Computed values

aluminum nitride, antimony-for-nitrogen substitution, charge +1, spin 1/2, about C3v symmetry, nucleus: Al with 4 N at 1.85 to 1.95 Å and 1 Al at 2.61 Å, 4.73 Å from the atom with the most spin, mean of 3 alike by r2SCAN on HSE06 geometries (remark: the sign means little, as η is near 1) => quadrupole coupling eQVzz/h of ²⁷Al -7.03 MHz
α-Al2O3 (space group R-3c), C on O's site next to C on O's site, charge 0, spin 1, about C1 symmetry, nucleus: Al with 5 O at 1.87 to 2.02 Å and 1 C at 1.97 Å, 2.78 Å from the atom with the most spin by HSE06 => quadrupole coupling eQVzz/h of ²⁷Al -7.91 MHz, field-gradient asymmetry η 0.51, net spin on the atom (in its Voronoi cell) 0.066 electrons, net s spin on the atom (in its PAW sphere) 0.020 electrons, net p spin on the atom (in its PAW sphere) 0.024 electrons, net d spin on the atom (in its PAW sphere) 0.011 electrons